Calculated properties

[r2SCAN+U] Cu3Ti2O6 (C2/m, #12) (remark: the magnetic order is undecided): magnetic moment = 0.00 μB/atom
[DFT (r2SCAN)] ordered ZnSb0.5As0.5 (Pca2_1, #29): magnetic moment = 0.00 μB/atom
[DFT (r2SCAN)] rock-salt LuSe (Fm-3m, #225): magnetic moment = 0.00 μB/atom
[DFT (r2SCAN)] LiCa2Ga2N2H (I4/mmm, #139): magnetic moment = 0.00 μB/atom
[r2SCAN+U] BaCo(SO4)2 (C2/m, #12): magnetic moment = 0.00 μB/atom
[DFT (r2SCAN)] Sc4Ge2O4Te (C2/c): magnetic moment = 0.00 μB/atom
[DFT-PBEsol] Al2WCN2 (P3m1, #156): magnetic moment = 0.00 μB/atom
[r2SCAN+rVV10] AgBi3 (R-3m, #166): magnetic moment = 0.00 μB/atom
[r2SCAN+rVV10] Rb2CuPd2S4 (Fmmm, #69): magnetic moment = 0.00 μB/atom
[DFT-PBEsol] Ru2Ir (P6_3/mmc, #194): magnetic moment = 0.00 μB/atom
[hybrid DFT (HSE06)] GeSi15C16 (I-43m): magnetic moment = 0.00 μB/atom
[DFT (r2SCAN)] Gd3Y13O24 (P1, #1) (remark: the magnetic order is undecided): magnetic moment = 0.17 μB/atom
[DFT (r2SCAN)] Nb2W2AlC3 (P63/mmc): magnetic moment = 0.00 μB/atom
[r2SCAN+D4] HfNbBi2 (P4mm, #99): magnetic moment = 0.00 μB/atom
[DFT (r2SCAN)] LiZnGa (Pnma, #62): magnetic moment = 0.00 μB/atom
[DFT (r2SCAN)] CoAu2AlO4 (R-3m, #166): magnetic moment = 0.00 μB/atom
[r2SCAN+rVV10] Pb2TeI2 (R-3m, #166): magnetic moment = 0.00 μB/atom
[DFT (r2SCAN)] BaC (C2/m, #12): magnetic moment = 0.00 μB/atom
[r2SCAN+rVV10] HfTe (P4/nmm, #129): magnetic moment = 0.00 μB/atom
[DFT (r2SCAN)] Sr5Rh2Pd2Ge4H5F (I-4m2): magnetic moment = 0.00 μB/atom
[DFT (r2SCAN)] Ca3Ga4C6 (P6/mmm): magnetic moment = 0.00 μB/atom
[DFT (r2SCAN)] Cu3Ga5Al3 (I4mm, #107): magnetic moment = 0.00 μB/atom
[DFT (r2SCAN)] NaPbBiTe3 (Imm2, #44): magnetic moment = 0.00 μB/atom
[DFT (r2SCAN)] Sc6N5 (C2/m): magnetic moment = 0.00 μB/atom
[DFT (r2SCAN)] Fe2Co3Al (I4/mmm, #139): magnetic moment = 1.67 μB/atom
[r2SCANh] RbLu7Ga6Si2O24 (C2, #5): magnetic moment = 0.00 μB/atom
[DFT (r2SCAN)] Y4O4S3 (Amm2, #38): magnetic moment = 0.00 μB/atom
[DFT (r2SCAN)] Al4Ge3O12 (C2/m, #12): magnetic moment = 0.00 μB/atom
[DFT (r2SCAN)] MgIn2I4 (P4_2/mbc, #135): magnetic moment = 0.00 μB/atom
[DFT (r2SCAN)] Zn4W4Mo3N14 (P-6m2, #187): magnetic moment = 0.00 μB/atom
[DFT (r2SCAN)] KBa2SrTi2Ta2O12 (P63/mmc): magnetic moment = 0.00 μB/atom
[r2SCAN+U] SnWO4 (P2/c, #13): magnetic moment = 0.00 μB/atom